Computed values

| Formula | System | Functional | Remark | Mixing energy relative to isostructural In$_{2}$TeSe and Al$_{2}$TeSe sheets [meV per atom] |
|---|---|---|---|---|
| AlInTeSe | sheet | LAK | doubtful: it includes the strain energy of another functional's geometry | 4.746 |
| Al$_{5}$InTe$_{3}$Se$_{3}$ | isolated sheet | PET-MAD-S 1.6 (machine-learned potential) | - | 8.230 |